HSE run on 4H-SiC [P63mc], Cl on C's site next to Ga on Si's site, in its lowest form at each charge (remark: not checked against measurements) finished: relaxation volume ΔV_rel of the +1 charge state, Fermi energy at the valence band edge = 14.7 Å³, trace of the relaxation volume tensor for q = +1, E_F at the CBM = 15.0 Å³, change in formation energy per unit tensile biaxial strain in the (001) plane for charge state +1 with the Fermi level at the valence band maximum = -467 meV/%, lowest slope of formation energy vs. tensile strain among defect orientations, uniaxial stress along [100], charge +1, Fermi level at the valence band maximum = -193 meV/%, formation energy change per unit tensile strain under [100] uniaxial stress, highest value over orientations, q = +1, E_F at the valence band maximum = -169 meV/%
HSE run on α-alumina, hafnium at the aluminum position adjacent to fluorine at the oxygen position, minimum-energy configuration at every charge state (remark: not checked against measurements) finished: relaxation volume ΔV_rel of the -1 charge state, Fermi energy at the valence band edge = 15.2 Å³, trace of the relaxation volume tensor for q = -1, E_F at the CBM = 7.0 Å³